At the HSE12s level, Ga<sub>4</sub>La<sub>9</sub>(101) surface [I4/m] (t<sub>film</sub> = 9.3 Å) (remark: doubtful: it includes the strain energy of another functional's geometry) shows a specific surface energy of 0.85 J/m^2. At the MACE-MPA-0 (machine-learned potential) level, TaLa<sub>2</sub>N<sub>3</sub>O(100) surface [Immm] (t<sub>film</sub> = 5.9 Å) shows a specific surface energy of 1.23 J/m^2. At the r2SCAN level, Y<sub>3</sub>C(11-20) surface [R-3m] (t<sub>film</sub> = 7.1 Å) shows a specific surface energy of 1.14 J/m^2. According to PET-MAD-S 1.6 (machine-learned potential), the (101) surface of AgBiF4 [P4/mmm] (13.0 Å film) has a specific surface energy of 0.35 J/m^2. According to PET-OMat-S (machine-learned potential), the (010) surface of FeBi2HfO6 [P21/c] (6.0 Å film) has a specific surface energy of 0.59 J/m^2. According to PBEsol, CoUGe(010) surface [Pnma] (t<sub>film</sub> = 4.3 Å) has a specific surface energy of 1.47 J/m^2. At the BLYP level, the (110) surface of GaAlSb2 [I-42d] (17.4 Å film) (remark: doubtful: it includes the strain energy of another functional's geometry) shows a specific surface energy of 0.37 J/m^2. As measured, Fe (phase not stated) has a mean surface energy of 2 J/m² (at elevated temperature). At the MACE-MPA-0 (machine-learned potential) level, Fe(10-10) surface [P6/mmm] (t<sub>film</sub> = 7.8 Å) shows a specific surface energy of 2.30 J/m^2. At the SevenNet-l3i5+D3(BJ) (machine-learned potential) level, MgRb<sub>2</sub>Cl<sub>2</sub>I<sub>2</sub>(100) surface [I4/mmm] (t<sub>film</sub> = 10.2 Å) shows a specific surface energy of 0.26 J/m^2. According to MS1, the (100) surface of Ta4CS5 [C2/m] (7.3 Å film) (remark: doubtful: it includes the strain energy of another functional's geometry) has a specific surface energy of 0.17 J/m^2. According to HSE06, the (110) surface of Y2ScZn [P4mm] (4.8 Å film) (remark: doubtful: it includes the strain energy of another functional's geometry) has a specific surface energy of 0.98 J/m^2. At the PBEsol level, the (10-10) surface of ZrTiSn [P-62m] (19.3 Å film) shows a specific surface energy of 2.08 J/m^2.